an antipolar o-ZrO2 (011) film (Pbca, freestanding, 12 cation layers thick) (Miller indices referred to a 10.1 × 5.3 × 5.1 Å cell, clean surface) was studied in r2SCAN+rVV10 (remark: not checked against measurements), where its average cation Bader charge in cation layer 1 from the surface (averaged over both surfaces) equals 2.58 e, its average cation Bader charge in cation layer 2 from the surface (averaged over both surfaces) equals 2.65 e, its average cation Bader charge in cation layer 3 from the surface (averaged over both surfaces) equals 2.68 e, its average cation Bader charge in cation layer 4 from the surface (averaged over both surfaces) equals 2.68 e, its average cation Bader charge in cation layer 5 from the surface (averaged over both surfaces) equals 2.68 e and its average cation Bader charge in cation layer 6 from the surface (averaged over both surfaces) equals 2.68 e.